First-principles data

1. CaH₂O₄Sr [P-1, triclinic]: DFT (r2SCAN) calculated bandgap 3.6 eV
2. yttrium zirconium carbide (Y₆Zr₂₁C₂₆) [Fm-3m, cubic]: DFT (PBEsol) (remark: the magnetic order is undecided) maximum local moment m_max 0.02 μ_B, magnetization 0.01 T, absolute DOS spin polarization at EF 15 %
3. Ta3GaSi5 [C2], (100) surface: DFT (r2SCAN) WF 4.3 eV
4. FeNi₁₂OsZn₂ intermetallic [P4/mmm, tetragonal]: DFT (r2SCAN) E(lowest non-FM order) − E(FM) 13 meV per magnetic atom